DFT results

r2SCAN+rVV10 predicts that the reaction W-O + HCl → W-Cl + H-O of one molecule with one W-O bond in amorphous phase of WO₃ (at one 1.93 Å bond picked as typical, with the attacked W bonded to 6 O, and the leaving O to 2 W at an angle of 109° to the bond) (remark: a learned potential made the glass; its cells are open ones, with large voids; the attacked bond doesn't fully break) has a zero-point correction to E_TS, with the free gas and the empty glass as reference of 0.01 eV and a ΔZPE of reaction (vs. free molecule + bare glass) of 0.15 eV.
r2SCAN+rVV10 gives the etch step SOCl2(g) → Cl (on 2 La) + SOCl (on 1 La and 1 O), with the surface's La-O formed (SOCl2 breaking its S-Cl bond) on bare hexagonal La2O3(0001) (1.20 nm² cell) (remark: the saddle covers only a later part of the step) a vibrational zero-point correction to the saddle-point energy relative to the infinitely separated reactants of 0.03 eV.
r2SCAN+rVV10 predicts that the etch step (*Ge)2(*GeH)Ge(NH2) + HCl(g) → (*Ge)2GeCl(NH2) + *GeH2 (HCl breaking the Ge-Ge dimer bond) on H/Ge(100)-(2×1) with H-Ge-Ge-H dimers (1.28 nm² cell) has a vibrational zero-point correction to the saddle-point energy relative to the infinitely separated reactants of -0.03 eV and a ZPE correction to the reaction energy (separated reactants → product) of 0.06 eV.
r2SCAN+rVV10 predicts that the reaction Si-O + H2 → Si-H + H-O of one molecule with one Si-O bond in amorphous phase of Zn₂SiO₄ (at one 1.6 Å bond picked as typical, with the attacked Si bonded to 4 O, and the leaving O to 1 Si and 2 Zn at angles of 96° and 149° to the bond) (remark: a learned potential made the glass; other bonds change too; reducing the cations instead may be far more favourable; the attacked bond doesn't fully break) has a zero-point correction to E_TS, with the free gas and the empty glass as reference of 0.10 eV and a ΔZPE of reaction (vs. free molecule + bare glass) of 0.25 eV.
r2SCAN+rVV10 predicts that the reaction As-Se + HCl → As-Cl + H-Se of one molecule with one As-Se bond in amorphous phase of As₂Se₃ (at one 2.42 Å bond picked as typical, with the attacked As bonded to 3 Se, and the leaving Se to 2 As at an angle of 100° to the bond) (remark: a learned potential made the glass; a higher saddle may lie on the way) has a zero-point correction to E_TS, with the free gas and the empty glass as reference of 0.04 eV.
r2SCAN+rVV10 predicts that the reaction Mg-O + NH3 → Mg-NH2 + H-O of one molecule with one Mg-O bond in amorphous phase of MgSiO₃ (at one 2.19 Å bond picked as typical, with the attacked Mg bonded to 6 O, and the leaving O to 1 Si and 3 Mg at angles of 90°, 90° and 99° to the bond) (remark: a learned potential made the glass; other bonds change too; leaves out any barrier to the bond's final parting; a higher saddle may lie on the way) has a zero-point correction to E_TS, with the free gas and the empty glass as reference of -0.04 eV.
r2SCAN+rVV10 predicts that the reaction Si-O + CH3OH → Si-OCH3 + H-O of one molecule with one Si-O bond in B- and P-doped silica glass with B:P:Si = 3:2:14 (simulated as Si₂₈B₆P₄O₇₅) (at one 1.61 Å bond picked as typical, with the attacked Si bonded to 4 O, and the leaving O to 2 Si at an angle of 137° to the bond) (remark: the glass is a bond-switching model; the highest of 2 saddles) has a zero-point correction to E_TS, with the free gas and the empty glass as reference of 0.02 eV.
r2SCAN+rVV10 gives the reaction B-N + HCl → B-Cl + H-N of one molecule with one B-N bond in sp²-bonded amorphous BN (at one 1.44 Å bond picked for a low transition state, with the attacked B bonded to 3 N, and the leaving N to 3 B at angles of 106° and 112° to the bond) (remark: the glass is a bond-switching model; the highest of 2 saddles) a zero-point correction to E_TS, with the free gas and the empty glass as reference of -0.02 eV.
r2SCAN+rVV10 gives the reaction Si-O + NH3 → Si-NH2 + H-O of one molecule with one Si-O bond in amorphous phase of TiSi₂O₆ (at one 1.61 Å bond picked as typical, with the attacked Si bonded to 4 O, and the leaving O to 2 Si at an angle of 134° to the bond) (remark: a learned potential made the glass; other bonds change too; the attacked bond doesn't fully break; counted from a lower form of the glass) a zero-point correction to E_TS, with the free gas and the empty glass as reference of 0.05 eV and a ΔZPE of reaction (vs. free molecule + bare glass) of 0.12 eV.
r2SCAN+rVV10 gives the reaction O-H* + MgCp2 → O-Mg(C5H5)* + CpH (first ligand exchange) on hydroxylated m-ZrO₂ ((1̄11)) with surface densities of 2.3 terminal OH, 2.3 bridging OH and 2.3 H₂O per nm² (1.33 nm² cell) a ZPE contribution to the saddle-point energy relative to the separated reactants of -0.14 eV and a zero-point energy correction to the reaction energy from the separated reactants to the separated products of -0.05 eV.
r2SCAN+rVV10 predicts that the reaction Si-O + NH3 → Si-NH2 + H-O of one molecule with one Si-O bond in amorphous phase of HfSiO₄ (at one 1.59 Å bond picked for a low product, with the attacked Si bonded to 4 O, and the leaving O to 1 Si and 1 Hf at an angle of 103° to the bond) (remark: a learned potential made the glass; the highest of 2 saddles) has a zero-point correction to E_TS, with the free gas and the empty glass as reference of -0.03 eV.